1. hydroxylated m-ZrO2(-111), bridging OH coverage 4.5 nm⁻², MoO2Cl2 adsorbed on a full inhibitor layer of aniline (bound by aniline + OH* → C6H6N* + H2O; 2.3 per nm²), less one molecule per cell,, 1.33 nm² of surface per supercell: rev-vdW-DF2//r2SCAN+rVV10 (remark: not checked against measurements; includes a rearrangement of the surface) adsorption energy for molecular (undissociated) adsorption, negative if favorable -1.82 eV